First-principles data

According to BLYP, Tl-2212 (Tl2Ba2CaCu2O8) has a formation enthalpy of -1.57 eV atom⁻¹.

At the r2SCAN0 level, Ba3Ho2P4S16 [#60] shows a formation enthalpy of -1.45 eV atom⁻¹.

According to PBE+U, W18O49 [P2/m] has a formation enthalpy of -2.22 eV atom⁻¹. Experiment gives it a formation enthalpy of -13800 kJ/mol (monoclinic).

At the r2SCAN, corrected for spin-orbit coupling level, Na2Te [#225] shows a formation enthalpy of -1.12 eV atom⁻¹. Experimentally, Na2Te (Fm-3m) has a formation enthalpy of -351.3 kJ/mol, or -1.214 eV/atom (298 K).